| Crystal | Symmetry | Case | Functional | Remark | Result |
|---|---|---|---|---|---|
| TaRh2B4 | No. 71 | under uniaxial strain of -1.5% in the [001] direction | SevenNet-0 (machine-learned potential) | doubtful: it relaxed to a cell whose proportions differ from the given one's by over 8% | strain energy 1.269 meV per atom; axial stress under uniaxial loading (tensile positive) -2.852 GPa |
| Rh3PtGa2 | No. 10 | (001) in-plane biaxial strain of +1% | MACE-MPA-0 (machine-learned potential) | - | strain energy 2.802 meV per atom; half-trace of the in-plane stress tensor (compression negative) 3.051 GPa |